Simulation summary

crystal	symmetry	theory	result
Ni2V2O7	P21/c	r²SCAN+U	Ni 3d orbital occupancy per atom 8.1; band center ε_3d − E_VBM of occupied Ni states -2.47 eV; V 3d orbital occupancy per atom 2.9; band center ε_3d − E_VBM of occupied V states -3.52 eV; O 2p orbital occupancy per atom 4.9; band center ε_2p − E_VBM of occupied O states -2.86 eV
Ca5Ag12Zn2	C2/m	r2SCAN	partial DOS of Ca 3d states at EF per eV and Ca atom 0.44; partial DOS of Ag 4d states at EF per eV and Ag atom 0.034; partial DOS of Zn 3d states at EF per eV and Zn atom 0.005
Sc6P2OS3	C2/m	r2SCAN	ε2^inter(0.5 eV) 76; ε2^inter(0.75 eV) 25; ε2^inter(1 eV) 15; ε2^inter(1.25 eV) 9.6; ε2^inter(1.5 eV) 6.0; ε2^inter(2 eV) 3.4
CaLaMgNbO6	Cm	r2SCAN	absolute value of the nuclear quadrupole coupling constant of lanthanum 70.8 MHz; highest pure quadrupole resonance frequency of lanthanum 14.6 MHz; Vzz(Mg) 0.55 ×10²¹ V/m²; (Vxx − Vyy)/Vzz at the Mg site 0.80; absolute value of the nuclear quadrupole coupling constant of magnesium 2.66 MHz; highest pure quadrupole resonance frequency of magnesium 0.726 MHz